DFT results

Q: What does r2SCAN give for a substitutional Y impurity in C [Fd-3m] (lowest formation energy configuration for each q) (remark: the spin is unsure)?
A: The relaxation volume of the defect with charge +1, electron chemical potential at the VBM is 17.2 Å3, the ΔV_rel (q = +1, EF = EC) is 18.0 Å3, the lowest (most negative or least positive) strain derivative of the formation energy among defect orientations, (001) biaxial tension, charge state +1, Fermi level at the valence band maximum is -882 meV/%, the largest (most positive) strain derivative of the formation energy among defect orientations, (001) biaxial tension, charge state +1, Fermi level at the valence band maximum is -857 meV/%, the strain sensitivity of the defect formation energy under [110] uniaxial tensile stress, signed minimum over orientations (q = +1, Fermi level at VBM) is -585 meV/% and the max. dE_f/dε over orientations (uniaxial stress ∥ [110], tensile ε > 0, q = +1, EF = E_VBM) is -286 meV/%.

Q: What does optB88-vdW//rev-vdW-DF2 give for the reaction CCCHCO* → CHCO* + C2* on Mo(110) (remark: not checked against measurements)?
A: The reaction energy relative to isolated adsorbed species, without coadsorbate interactions is -0.63 eV.

Task: estimate the PBEsol ΔSCF on r²SCAN geometries result for a Ti atom (bonded to 5 N at 2.06 to 2.13 Å; 2.2 Å from the defect's centre; 2.1 Å into the electrode from the electrode's outer plane) at an N vacancy (4.2 Å into the electrode from the electrode's outer plane) in a stack of m-phase HfO2(010) film between TiN(001) contacts with 3.7 added oxygen atoms per square nanometer (remark: atoms' shifts narrowly missed their lab check; one small model of the interface).
Answer: Ti 2p3/2 binding energy relative to the Fermi level, calibrated to one measured line 455.24 eV, ΔBE of Ti 2p (reference: mean line inside the electrode, defect absent) -0.19 eV, initial-state (IS) core-level shift ΔEIS of Ti 2p, with the mean binding energy inside the electrode of the defect-free system taken as zero -0.22 eV and screening contribution to the Ti 2p binding-energy shift, referenced to the average inside the electrode of the defect-free stack 0.03 eV

Q: What does r²SCAN + a Boltzmann size-effect model give for stage-1 C6Li ((10-10)-oriented single crystal, current in the (10-10) plane at 90° to [0001], completely diffuse boundary scattering at the surfaces) (remark: not checked against measurements; its bulk resistivity comes from a calculation that missed its lab check)?
A: The resistivity at 295 K for a film thickness of 5 nm is 9.52 μΩ-cm, the resistivity at 295 K for a film thickness of 10 nm is 6.48 μΩ-cm and the resistivity at 295 K for a film thickness of 20 nm is 4.63 μΩ-cm.

Task: estimate the DD-PBE0 result for F on O's site in amorphous In-Zn oxide (In:Zn = 1:5) (at an O site originally bonded to Zn at 1.94 Å, Zn at 1.94 Å, Zn at 2.03 Å, Zn at 2.14 Å) (remark: a learned potential made the glass; not checked against measurements; one site in one model).
Answer: transition level (1+/1-) below Ec -0.48 eV

Task: estimate the dielectric-dependent range-separated hybrid r²SCAN result for Ni adatom on free-standing monolayer 2H-MoSe2.
Answer: equilibrium charge state at midgap 0.00 e, most positive stable charge state 1 e and lower limit of the stable charge-state range 0.00 e

Q: What does HSE06 on r²SCAN geometries give for an O atom (neighbours Zn at 1.92 Å (which has 4 O), Ga at 1.94 Å (5 O), In at 2.19 Å (5 O), In at 2.35 Å (6 O); 3.21 Å from the defect) at an O vacancy (charge +2; the missing O was bonded to 1 Ga and 2 Zn; nearest metals Zn at 2.4 Å, Ga at 2.5 Å, Zn at 2.7 Å, Zn at 3.0 Å and Zn at 3.4 Å) in amorphous In-Ga-Zn-O (In:Ga:Zn = 5:1:3) (remark: such values missed their lab check; a learned potential made the glass; includes a lasting rearrangement of the glass)?
A: The ¹⁷O QCC (C_Q) is -2.00 MHz and the electric-field-gradient (EFG) asymmetry η is 0.29.

Task: estimate the LAK on r²SCAN geometries result for a Ga atom (bonded to 4 O at 1.82 to 1.87 Å) (the higher in coupling of 2 such) in amorphous In-Ga-Zn-O (In:Ga:Zn = 3:1:2) (non-defective cell, melt-quench realization 1) (remark: such values missed their lab check; a learned potential made the glass).
Answer: C_Q(⁷¹Ga) 15.7 MHz

Task: estimate the PBEsol result for ZrO2 (Pca2₁) doped with Ce at 6.25% of the cation sublattice (fully relaxed, one Zr30Ce2O64 special quasirandom structure (SQS), single-domain, x_1 along the long axis and x_3 along P, with P referenced to fluorite) (remark: not checked against measurements).
Answer: elastic stiffness C44 79 GPa, elastic stiffness C55 79 GPa and elastic stiffness C66 114 GPa

Q: What does CCSD(T)//PBE0-D3(BJ) give for the gas-phase reaction SeH(vinyl) → Se + C2H4 (remark: not checked against measurements; the products need a change of spin)?
A: The enthalpy of activation at 298 K (one step) is 175.9 kJ mol⁻¹.

Q: What does LDA on rescaled PBEsol geometries give for the step edge parallel to [1-210] (vicinal tilt toward (10-10)) between (10-11) terraces of Ru [P6_3/mmc] (monolayer-high step on the unreconstructed (30-32) vicinal surface, 13.4 Å wide terraces with closely spaced top two planes, PBEsol minimum-energy edge termination with 8-fold coordinated Ru as its least coordinated atom) (remark: the same calculation in r2SCAN+rVV10 missed its lab check; depends on the convention for the terraces' area, here their perpendicular projection)?
A: The step energy per repeat unit along the edge is 311 meV and the step energy per unit length is 116.1 meV/Å.

Q: What does r²SCAN+rVV10 give for the reaction AsH3(g) + H* → AsH2* + H2(g) (exchange with a surface group; the two bonds swap partners) at a surface Si atom at a step's edge on hydrogen-covered silicon (001)-2×1 surface containing nonrebonded SB steps (4.73 nm² slab cell)?
A: The ΔE_ZPE of the intrinsic activation barrier (adsorbed state → TS) is -0.07 eV, the ΔZPE of the transition state relative to the separated reactants is -0.04 eV, the ZPE correction to the adsorption energy of the unreacted adsorbed state is 0.03 eV and the zero-point vibrational contribution to the energy of reaction, from isolated reactants to isolated products is -0.08 eV.

Q: What does HSE06 give for F substituting for O in hafnon (HfO4Si) (charge 0, spin 1/2, about Cs symmetry, nucleus: F with 2 Hf at 2.09 to 2.24 Å and 1 O at 2.39 Å, part of the defect, 2.56 Å from the atom with the most spin) (remark: this charge is never the stable one)?
A: The spin density integrated over the atom's Voronoi cell is 0.000 electrons.

Q: What does ωB97M-V//r²SCAN+rVV10 give for the reaction Al(HCOO)3* → Al vacancy + Al(HCOO)3(g) at a top Al atom (originally bonded to 5 F) on fivefold-coordinated site on the α-AlF3 (01-12) surface (lateral cell area of 1.92 nm²) (remark: not checked against measurements; a state may be metastable)?
A: The energy required for desorption of the etch product is 5.02 eV.

Q: What does rev-vdW-DF2 give for an adlayer of atomic Si on Si-terminated HfSi(210) (axes b < c < a) (simulation cell of 1.07 nm² in the surface plane) (remark: lies above a mixture of thinner and denser layers in rev-vdW-DF2)?
A: The Φ(θ = 9.4 nm⁻²) is 4.82 eV, the mean Bader partial charge summed over each adsorbate, at 9.4 adsorbates per square nanometer is -0.20 e, the Φ(θ = 11.2 nm⁻²) is 4.79 eV, the mean Bader partial charge summed over each adsorbate, at 11.2 adsorbates per square nanometer is -0.20 e, the Φ(θ = 13.1 nm⁻²) is 4.65 eV and the mean Bader partial charge summed over each adsorbate, at 13.1 adsorbates per square nanometer is -0.18 e.

Q: What does rev-vdW-DF2 give for CH2C* → CHC* + H* on the Si-terminated tetragonal MoSi2(112) surface (remark: this method missed its lab check; the surface itself rearranges)?
A: The reaction barrier measured from the adsorbed reactant is 1.50 eV.

Q: What does LAK on r²SCAN geometries give for Tl-doped SiGe (F-43m, 6.25% of Si sites substituted, 1.5×10²¹ cm⁻³) (ordered alloy phase, periodic dopants in the neutral charge state, undoped r2SCAN lattice vectors, spin-orbit effects omitted) (remark: not checked against measurements)?
A: The Fermi-surface spectral weight of the unfolded band is 58 %, the Tl band character at EF is 12 % and the projected weight of the undoped band on the atom to be replaced, at the Fermi surface is 2.6 %.

Q: What does scalar-relativistic r²SCAN give for an isolated system of one neutral argon atom and one neutral chromium atom (lowest state found, φ defined by V(r) = (Z_1Z_2e²/4πε_0r)φ(r)) (remark: not checked against measurements)?
A: The screening function of the repulsive pair potential at 0.5 Å is 0.0706, the screening function of the repulsive pair potential at 0.6 Å is 0.0500, the screening function of the repulsive pair potential at 0.7 Å is 0.0347, the screening function of the repulsive pair potential at 0.8 Å is 0.0234, the screening function of the repulsive pair potential at 0.9 Å is 0.0165 and the screening function of the repulsive pair potential at 1 Å is 0.0123.

Task: estimate the r²SCAN+rVV10//rev-vdW-DF2 result for the reaction C2H6* → 2 CH3* on Al/Co-terminated CoAl(110) (remark: not checked against measurements; the slab's lower magnetic state isn't used).
Answer: reaction energy relative to isolated adsorbed species, without coadsorbate interactions -0.50 eV

Task: estimate the HSE06 on r²SCAN geometries result for a Zn atom (neighbours O at 1.95, 1.99, 1.99 and 2.22 Å; nearest metal Ga at 3.03 Å; 2.03 Å from the defect) at an O vacancy (charge +1; the missing O was bonded to 1 In, 1 Ga and 2 Zn; nearest metals Ga at 1.9 Å, Zn at 2.0 Å, In at 2.5 Å, Zn at 2.6 Å and Zn at 3.3 Å) in amorphous form of InGaZnO4 (remark: not checked against measurements; a learned potential made the glass; it may ionize in a larger cell; the isotropic part lacks core polarization; this form is never the stable one in HSE06).
Answer: isotropic ⁶⁷Zn hyperfine coupling constant 73.3 MHz, smallest-magnitude ⁶⁷Zn A-tensor principal component 69.2 MHz, ⁶⁷Zn hyperfine principal value (intermediate in magnitude) 69.7 MHz and principal ⁶⁷Zn hyperfine coupling constant of largest magnitude 80.9 MHz

Q: What does rev-vdW-DF2 give for the band of the skeletal bend at N bonded to two C and Mo (mixed with the skeletal bend at Mo bonded to three N and O; one mode per cell) at the reacting site after the step O-H* + Mo(NtBu)2(NMe2)2 → O-Mo(NtBu)2(NMe2)* + HNMe2 on α-cristobalite SiO2(101) with 4.9 single silanols per nm² (1.6 nm² cell) (remark: not checked against measurements; the product may have lower forms)?
A: The surface-normal component of the infrared intensity per cell is 0.1 km/mol.

Task: estimate the LDA on r²SCAN+rVV10 geometries result for a free-standing (111) film of 5 cation layers cut from polar orthorhombic (Pca21) HfO2 (polar axis c, with 2 × (O replaced by NH) on each face per 45 Å² cell) (remark: not checked against measurements).
Answer: parent-crystal ΔE vs. bulk monoclinic (P21/c) 48.6 meV per cation

Task: estimate the HSE06 at r²SCAN's lattice result for C on Si's site next to C on Si's site in 4H-SiC [P63mc] (4H polytype, charge +2, C1 symmetry, local vibrational mode: the 3rd highest of 4 found about its light atoms) (remark: the structure may be metastable in r2SCAN; the structure changed as it relaxed; further local modes may be missing; may lie within the host's longitudinal optical band).
Answer: wave number within the harmonic approximation 1039 1/cm

Q: What does B3LYP-D4/C-PCM give for B(OH)2-NHB(NH2)2(aq) (initial state, bond at the dash not yet attacked)?
A: The length of the B–N bond to the leaving group is 1.423 Å.